Crystal & Space group & System & Theory & Remark & VBM depth below vacuum [eV] & measured \\
\hline
MgZnO2 & P3m1 & (11-20) surface, 4.9 Å film & DFT-PBEsol & - & 5.74 & - \\
Pt$_2$SnS$_3$Se$_3$ & Cm, monoclinic & nanosheet, 2L & SCAN & doubtful & 5.69 & - \\
CsO & Immm & (010) surface, 12.7 Å film & DFT-PBEsol & - & 2.32 & - \\
SnGe$_2$O$_6$ & C2/c, monoclinic & (001) facet, t$_{film}$ = 7.9 Å & DFT (LDA) & - & 7.45 & - \\
Mg3Zn2CdO6 & P31m & (10-10) surface, 14.9 Å film & DFT-r2SCAN & - & 6.01 & - \\
CuPt-type GaInP$_2$ & - & (11$\bar{2}$0) facet, t$_{film}$ = 4.0 Å & PBEsol+D3(BJ) & - & 5.54 & - \\
ZnBa$_3$P$_2$S & P4/mmm, tetragonal & (110) facet, t$_{film}$ = 6.6 Å & HSE06@PBE & - & 3.80 & - \\
GeSc2SeTe3 & Imm2 & (010) surface, 11.6 Å film & DFT-HSE06 & - & 4.88 & - \\
pyrite-type ZnSe$_2$ & - & (110) facet, t$_{film}$ = 9.0 Å & DFT-HSE06 & - & 5.81 & - \\
AlGaN$_2$ & P3m1, trigonal & (11$\bar{2}$0) facet, t$_{film}$ = 4.8 Å & PBEsol+D3(BJ) & - & 5.52 & - \\
SiSn & Imm2, orthorhombic & (100) facet, 8.4 Å slab, dangling bonds saturated with H & DFT-HSE06 & - & 4.92 & - \\
alpha-cristobalite SiO$_2$ & P4$_1$2$_1$2, tetragonal & (001) facet, t$_{film}$ = 8.8 Å & PW91 & - & 8.14 & SiO2 (amorphous): ionisation energy = 9.4 eV \\
Ga$_5$P$_2$As$_2$Sb & R3m, rhombohedral & (11$\bar{2}$0) facet, t$_{film}$ = 8.1 Å & PBE+D3 & - & 4.96 & - \\
CdZn4S4Te & R3m & (11-20) surface, 6.0 Å film & PBE+D3(BJ) & - & 5.64 & - \\
rocksalt PbTe & - & (110) facet, t$_{film}$ = 11.5 Å & vdW-DF2 & - & 4.62 & PbTe (Fm-3m): ionisation energy = 5 eV (photoemission threshold) \\
YScInN3 & - & (010) film, about 7 Å thick (on the ordered crystal's own axes), with Ga for the outermost Y & DFT-r2SCAN & - & 4.78 & - \\
Hg$_2$CdTe$_3$ & - & (010)-oriented slab, ~14 Å thick ({110} of the parent cubic lattice) & DFT-r2SCAN & - & 5.24 & - \\
antifluorite Mg2Ge & Fm-3m & (111) surface, 11.0 Å film & SCAN & - & 3.36 & - \\
AlGaAs$_2$ & Cm, monoclinic & (010) facet, t$_{film}$ = 4.0 Å & DFT-PBEsol & - & 5.46 & - \\
Sn$_2$SSe & Amm2, orthorhombic & nanosheet, 4L & HSE06@PBE & doubtful & 4.17 & - \\
HgCdSTe & R3m, rhombohedral & (11$\bar{2}$0) facet, t$_{film}$ = 4.4 Å & DFT-PBEsol & - & 5.46 & - \\
SiGe & C2/m & (001) surface, 20.1 Å film, hydrogen-capped & DFT-PBE & - & 4.59 & - \\
monoclinic Cu2GeS3 & Cc & (010) surface, 16.7 Å film & DFT-PBEsol & - & 5.08 & - \\
Zn$_2$EuPAs & P3m1, trigonal & (11$\bar{2}$0) facet, t$_{film}$ = 4.1 Å & DFT-r2SCAN & - & 3.41 & - \\